Calculated properties

Crystal & Space group & Case & Functional & Remark & Result \\
\hline
TiSn4Se10 & - & neutral Se vacancy (site 1 of 5) in a sheet, 30-atom cell, from the pure elements & r²SCAN+rVV10 & - & E_f 1.25 eV \\
monoclinic K₂SnHfSe₄ & P2/m & point defect Ga_Sn, 1 in 4 & PET-MAD-S 1.6 (machine-learned potential) & - & substitution energy 0.34 eV \\
rhombohedral NbMo₇ & R-3m & point defect Sc_Nb, 1 in 4 & PBEsol & - & substitution energy 0.32 eV \\
tetragonal Nb₂RhCo₂ & P4/mbm & - & TM & - & density of electronic states g(E) within roughly 0.4 eV on either side of the Fermi level 0.892 states/eV per atom \\
monoclinic Y₂C₃N₆ & C2/m & point defect Sn_Y, 1 in 6 & optPBE-vdW & - & calculated widest gap in the density of states around EF 1.425 eV; calculated HOMO-LUMO energy gap ΔEHL 0.000 eV \\
cubic TiTaW₂(110) & F-43m & 11.2 Å film & PBEsol & - & density of electronic states g(E) within roughly 0.2 eV on either side of the Fermi level 1.102 states/eV per atom \\
tetragonal PtNi₅Se₈ & I-4m2 & neutral point defect Seᵢ, 28-atom cell & SG4 & - & density of electronic states g(E) within roughly 0.4 eV on either side of the Fermi level 0.644 states/eV per atom \\
Hf6PtSn & Pm-3 & neutral Sn-on-Pt antisite, 32-atom cell & r²SCAN+SOC & - & density of electronic states g(E) within roughly 0.4 eV on either side of the Fermi level 0.782 states/eV per atom \\
Ti2Nb3N5 & C2/m & (010) surface, 4.3 Å film & r2SCAN & - & work function Φ 2.83 eV \\
monoclinic ordered AgAlS₀.₅Se₁.₅ & C2 & - & r2SCAN & - & electron effective mass m* 0.19 m0 \\
monoclinic In₂Ga₂Al₃N₇ & Cm & neutral point defect Ga_Al (site 1 of 3), 28-atom cell, from the pure elements & LAK & doubtful: it includes the strain energy of another functional's geometry & E_f 1.95 eV \\
monoclinic ordered In₀.₆Al₀.₃Ga₀.₁P₀.₂As₀.₈ & C2 & - & MACE-MPA-0 (machine-learned potential) & - & formation enthalpy -0.32 eV atom⁻¹ \\
trigonal Sr₃Al₂MoO₉ & P-3m1 & neutral point defect V_Sr (site 2 of 2), 45-atom cell & TM & - & calculated widest gap in the density of states around EF 1.566 eV; calculated HOMO-LUMO energy gap ΔEHL 0.000 eV \\
orthorhombic GaTaO₄ (gallium tantalate) & Pnc2 & neutral point defect V_O (next to 2 Ga and 1 Ta), 24-atom cell & HSE06 & - & mean outward NN displacement Δr around the defect -0.137 Å; maximum host-atom displacement 0.678 Å \\
hexagonal MoPt₃Pd₃ & P6₃/m & - & PET-OMAD-S (machine-learned potential) & - & cell volume per atom 14.7 A^3/atom \\
Sr2Mg3CdSb2Bi2 & Cm & - & PBEsol & - & cell volume per atom 30.4 A^3/atom \\
IrNi4 & I4/m & (100) surface, 8.4 Å film & LDA & doubtful: the smearing may have much effect on the result & spin polarization P close to the Fermi level -12.29 %; largest local spin magnetic moment μ_spin 0.562 Bohr magnetons \\
foordite tin niobate(001) & - & 11.1 Å film & rev-vdW-DF2 & - & calculated minimum direct band gap 2.385 eV \\
tetragonal Ti₃VCo₄ & P4/mmm & - & PBEsol & - & density of electronic states g(E) within roughly 0.2 eV on either side of the Fermi level 1.052 states/eV per atom; spin polarization P close to the Fermi level 36.99 %; modulus of rigidity (Hill average) 62.72 GPa; aggregate Young's modulus Y (VRH) 169.5 GPa; elastic stiffness c11 258.9 GPa; elastic stiffness c12 157.9 GPa \\
orthorhombic BaNb₂O₆ (barium metaniobate) & Pbam & - & PBEsol & - & formation enthalpy -2.93 eV atom⁻¹ \\
tetragonal AuSn₅Sb₄ & I4/mmm & neutral point defect Sn_Sb (site 1 of 2), 30-atom cell & r2SCAN & - & density of electronic states g(E) within roughly 0.4 eV on either side of the Fermi level 0.468 states/eV per atom \\
rhombohedral Mg₂Rh₃Ge₂ & R-3m & neutral point defect Ge_Rh (14-fold site), 28-atom cell, from the pure elements & r2SCAN & - & E_f 1.95 eV \\
monoclinic TaWCo₃ & Cc & - & PET-OMat-S (machine-learned potential) & - & modulus of rigidity (Hill average) 72.07 GPa; aggregate Young's modulus Y (VRH) 196.6 GPa; max. Γ phonon freq. (computed cell) 312.9 1/cm; ΔH_mix relative to Ta₂Co₃ (Fdd2) and W₂Co₃ (Fdd2) -4.376 meV/atom; Poisson's ratio νH in the Hill approximation 0.364; longitudinal acoustic velocity (polycrystalline average) 4.941 km/s \\
monoclinic In₂V₂O₇(110) & C2/m & 5.1 Å film & PBEsol & - & ⟨dNN⟩ 1.803 Å; geometric slab thickness excluding atomic radii 4.428 Å; minimum nearest-neighbour distance 1.687 Å \\
Au4Cu3In & C2/m & - & AM05 & - & density of electronic states g(E) within roughly 0.4 eV on either side of the Fermi level 0.300 states/eV per atom \\
tetragonal ordered In₀.₅Ga₀.₂₅Al₀.₂₅Sb & P-4m2 & neutral point defect Sb_In (site 3 of 3), 32-atom cell & LDA & - & total spin magnetic moment of the cell 0.001 Bohr magnetons; largest local spin magnetic moment μ_spin 0.000 Bohr magnetons \\
tetragonal MgHf₂Zr & P4mm & point defect Ca_Mg, 1 in 9 & HSE06 & - & density of electronic states g(E) within roughly 0.4 eV on either side of the Fermi level 0.771 states/eV per atom \\
orthorhombic Zr₂ZnAl(010) & Amm2 & 10.1 Å film & r2SCAN & - & specific surface energy 1.81 J/m^2 \\
tetragonal Cu₃InSe₄(100) & I-42m & 11.2 Å film & HSE06 & - & calculated band gap 0.00 eV \\
hexagonal HfMoNi₆ & P-6m2 & point defect Mn_Ni (site 1 of 2), 1 in 18 & SevenNet-0 (machine-learned potential) & - & substitution energy 0.60 eV \\
rhombohedral ordered Mg₀.₂₅Cd₀.₇₅S₀.₅Se₀.₅ & R3m & point defect Ag_Mg, 1 in 4 & PBEsol & doubtful & total spin magnetic moment of the cell 0.484 Bohr magnetons; largest local spin magnetic moment μ_spin 0.103 Bohr magnetons \\
tetragonal Nb₃Si₂ & P4/mbm & point defect Zn_Nb (6-fold site), 1 in 18 & r2SCAN & - & lattice parameter along the a axis 6.733 Å; lattice constant c 3.497 Å; average distance from the dopant site to its 6 nearest neighbors 2.631 Å; atomic volume change ΔΩ/Ω0 -0.178 % \\